Computed values

Q: What does HSE06 give for ScGaO3 (P63/mmc)?
A: The theoretical direct gap Eg^dir is 4.82 eV and the theoretical band gap in the presence of spin-orbit coupling is 4.71 eV.

Q: What does r²SCAN give for Ho4AsS3 (Pm-3m)?
A: The heat of formation is -2.17 eV per atom.

Q: What does r²SCAN give for GdAuTe2 (P-421m)?
A: The V/N is 29.4 Å³ per atom.

Task: estimate the r2SCAN+rVV10 result for the (100) surface of CdSiBi2 (I-42d).
Answer: surface energy per unit area 0.53 J m⁻²

Task: estimate the r2SCAN, for the best-conducting or the mean polarisation result for ZrRhCu (Cmcm) (remark: above a zero of ε1 at 2.05 eV that is too damped to count).
Answer: ħω_p of the lowest plasmon (most conductive polarisation or polarisation average) 10.79 eV

Task: estimate the r²SCAN result for Y3NiAl3Ge2 (P-62m).
Answer: volumetric mass density 5.28 g/cc, decomposition energy (negative if stable) -15 meV per atom, cohesive energy per atom 4.76 eV per atom and density of states at the Fermi level 0.46 per eV per atom

Q: What does r²SCAN give for the (0001) Li3TbP2 surface (P-3m1) (remark: may be polar)?
A: The surface energy per unit area is 0.94 J m⁻².

Q: What does r²SCAN give for the (211) Ti5Si4 surface (P41212)?
A: The surface energy per unit area is 2.18 J m⁻².

Task: estimate the a calculation of the electrons' pair interaction (RPA screening on LDA's bands, with Morel-Anderson retardation) result for Hf2NiAl3 (R-3m).
Answer: Coulomb pseudopotential μ* for a phonon energy of 25 meV 0.11

Task: estimate the r²SCAN result for Ba3BiO (Pm-3m).
Answer: volumetric mass density 6.54 g/cc, decomposition energy (negative if stable) 52 meV per atom, cohesive energy per atom 3.95 eV per atom and density of states at the Fermi level 0.55 per eV per atom

Task: estimate the G₀W₀@r2SCAN result for InAlN2 (Pna21) (start: r²SCAN).
Answer: minimum over k of Ec(k) − Ev(k) in r2SCAN-based G0W0 3.11 eV and ΔEg (direct minus fundamental, G0W0 from r²SCAN) 0.00 eV
As measured, Al0.5In0.5N (alloy, wurtzite, P63mc) has an optical gap of 2.56 eV (film, sputtered on sapphire, degenerate n-type 10^20-10^21 cm-3, Burstein-Moss shifted).

Task: estimate the an optimally tuned hybrid with spin-orbit coupling result for CsSrP (P4/nmm).
Answer: theoretical bandgap energy 2.28 eV

Task: estimate the r2SCAN, for one domain at 0 K result for MnZrO3 (R3c).
Answer: abs(d33) 1.9 pC/N

Task: estimate the linear response in r2SCAN result for TiAg2 (P4/nmm).
Answer: dimensionless e-ph coupling constant 0.32

Q: What does r²SCAN give for the (100) Li2GeSe3 surface (Cmc21)?
A: The ionization potential (IP) is 5.86 eV.

Q: What does an independent-particle absorption spectrum (r2SCAN, shifted to r2SCAN+rVV10's gap) give for Ca5Ga2As6 (Pbam)?
A: The theoretical absorption onset offset E_onset − Eg is 0.67 eV.

Q: What does r²SCAN give for MnFeGa (P63/mmc)?
A: The V/N is 13.3 Å³ per atom.

Task: estimate the r²SCAN result for the (110) Cu2CdO4 surface (I41/a).
Answer: surface energy per unit area 1.39 J m⁻²

Task: estimate the HSE06 result for ordered Rb1.5Na0.5Te (Pmn21).
Answer: theoretical bandgap energy 2.50 eV

Q: What does r2SCANh give for CaLaMgTaO6 (Pc)?
A: The heat of formation is -3.42 eV per atom.

Q: What does r²SCAN give for VMnP (Pnma)?
A: The shear modulus G is 115 GPa and the E is 284 GPa.

Task: estimate the r²SCAN result for the (001) surface of SrYScTe4 (P2/m).
Answer: surface energy per unit area 0.44 J m⁻²

Task: estimate the Meep, on r2SCAN result for Sr3Cu4 (Cmcm).
Answer: ER of the wire-grid polarizer (WGP) at 193 nm 1.1 dB and WGP transmittance at 193 nm 14 %

Task: estimate the r2SCAN+rVV10 result for Zn2TeS (Cm).
Answer: V/N 23.4 Å³ per atom

Task: estimate the r²SCAN result for Y2ThCo (Pnma) (remark: the magnetic order is undecided).
Answer: largest local moment 0.09 μB, saturation magnetization 0.09 T and abs(P(EF)) 26 %

Task: estimate the PBEsol result for CuGe2As3 (Cc).
Answer: magnetization M 0.00 Bohr magnetons per atom

Task: estimate the r2SCAN+rVV10 result for Ti2BN (Cmcm).
Answer: V/N 10.0 Å³ per atom

Task: estimate the r²SCAN result for the (111) Fe5B3 surface (I4/mcm).
Answer: surface energy per unit area 2.85 J m⁻²

Task: estimate the r²SCAN result for TlTa3O9 (P21/m).
Answer: κph,a (300 K, r2SCAN BTE) 2.14 W/m·K, BTE-calculated b-direction phonon thermal conductivity κph at 300 K in r2SCAN 3.81 W/m·K, lattice thermal conductivity κL in the c direction at 300 K from the phonon BTE with the r2SCAN functional 1.91 W/m·K, Λ at κ_cum/κL = 0.5 (r2SCAN phonon BTE, 300 K) 4.4 nm, direction-averaged phonon thermal conductivity of the isotopically pure crystal at 300 K from the Boltzmann transport equation with r2SCAN 2.62 W/m·K and four-phonon (4ph) share of scattering among the phonons responsible for heat transport at 300 K from the Peierls–Boltzmann equation in r2SCAN 11.4 %

Q: What does r²SCAN give for Ca3SnTe4 (P4/mmm)?
A: The volumetric mass density is 4.77 g/cc, the decomposition energy (negative if stable) is 11 meV per atom and the cohesive energy per atom is 3.82 eV per atom.

Task: estimate the r2SCANh result for Ca2Ge7O16 (P-4b2).
Answer: theoretical bandgap energy 4.89 eV
When it is measured, the optical gap is 5.5 eV (powder, diffuse reflectance).

Q: What does r2SCAN+rVV10 give for the (010) surface of Ba2MgAs2 (Ibam)?
A: The ionization potential (IP) is 2.89 eV.